DFT results

formula & system & functional & remark & out-of-plane electric field in the film (negative when opposite to the polarization) [MV/cm] \\
\hline
(0001)-oriented wurtzite AlN between short-circuited titanium-terminated TiN(111) electrodes & 6 cation layers thick, rock-salt TiN strained to match the film, abrupt interfaces, single domain & r2SCAN+rVV10 & not checked against measurements; the film is so thin that its interfaces distort its middle; sensitive to spin & 2.5 \\
tetragonal (P4mm) BaTiO3(001) sandwiched between short-circuited Pt(001) electrodes & 17-cation-layer film, TiO2 termination, biaxial epitaxial strain of -1%, fcc-Pt strained to the film lattice, abrupt monodomain model & r2SCAN+rVV10 & not checked against measurements; sensitive to the k-mesh; carriers spilled into the film in r2SCAN+rVV10, so barriers and fields reflect a pinned band edge, not the interface & -2.4 \\
a shorted capacitor of wurtzite Al0.67Sc0.33N (0001) between Al-ended RuAl(001) electrodes & 8 cation planes thick, ordered alloy with zigzag chains of the rarer cation, CsCl-type RuAl strained to fit the film, abrupt single-domain model & RPBE on r2SCAN+rVV10 geometries & not checked against measurements; the electrode is strained by up to 5.5% & 0.3 \\
orthorhombic (Pca2_1) HfO2(111) ferroelectric capacitor with Ru(0001) electrodes at zero bias & film thickness: 6 cation planes, electrodes: hcp Ru strained to the film, interfaces: abrupt, single domain, P reference: cubic fluorite & r2SCAN+rVV10 & not checked against measurements & 1.4 \\
P4mm PbTiO3(001) slab between two RuO2-terminated SrRuO3(001) electrodes held at the same potential & 17 cation layers, PbO-terminated, -3% biaxial strain, cubic perovskite SrRuO3 strained to match the film, abrupt interfaces, single domain & r2SCAN+rVV10 & not checked against measurements; sensitive to spin; carriers spilled into the film in r2SCAN+rVV10, so barriers and fields reflect a pinned band edge, not the interface & -5.7 \\
orthorhombic (Pca2_1) Hf0.5Zr0.5O2(111) ferroelectric capacitor with Ru(0001) electrodes at zero bias & 6 cation planes thick, ordered alloy, at +1% biaxial strain, hcp Ru strained to fit the film, abrupt single-domain model, polarization counted from cubic fluorite & RPBE on r2SCAN+rVV10 geometries & not checked against measurements & 1.2 \\
short-circuited RhAl/BaTiO3/RhAl (001) heterostructure with Rh-terminated RhAl and with BaTiO3 in the tetragonal P4mm phase & 16 cation planes thick, ending in TiO2 below and BaO above, CsCl-type RhAl strained to fit the film, abrupt single-domain model, polarized toward the top interface, reached by spontaneous reversal from the opposite polarity & RPBE on r2SCAN+rVV10 geometries & not checked against measurements; the electrode is strained by up to 5.7%; a band edge may be pinned at the Fermi level & 0.6 \\
orthorhombic (Pca2_1) Hf0.5Zr0.5O2(001) ferroelectric capacitor with Re(0001) electrodes at zero bias & single-domain ordered-alloy slab with 8 cation planes, hexagonal close-packed rhenium strained to match it, abrupt contacts, P = 0 for cubic fluorite & LDA on r2SCAN+rVV10 geometries & not checked against measurements; the electrode is strained by up to 5.5% & 2.9 \\
a shorted capacitor of wurtzite GaN (0001) between Cu(111) electrodes & 8 cation planes thick, fcc Cu strained to fit the film, abrupt single-domain model & LDA on r2SCAN+rVV10 geometries & not checked against measurements & 0.3 \\
a shorted capacitor of wurtzite AlN (0001) between Co-ended CoAl(001) electrodes & 8 cation planes thick, CsCl-type CoAl strained to fit the film, abrupt single-domain model & r2SCAN+rVV10 & not checked against measurements & -3.6 \\
Pt(111)/w-Al0.67Sc0.33N(0001)/Pt(111) capacitor in short circuit & 10-cation-layer monodomain film, zigzag-chain ordering of the minority cation, abrupt interfaces, face-centered cubic platinum strained to match & LDA on r2SCAN+rVV10 geometries & not checked against measurements & 1.3 \\
orthorhombic (Pca2_1) Hf0.5Zr0.5O2(001) ferroelectric capacitor with Mo(110) electrodes at zero bias & 8 cation planes thick, ordered alloy, bcc Mo strained to fit the film, abrupt single-domain model, polarization counted from cubic fluorite, with 1/2 O removed and 1/2 F added for each outermost cation at its top interface, polarized away from the top interface & RPBE on r2SCAN+rVV10 geometries & not checked against measurements & -0.6 \\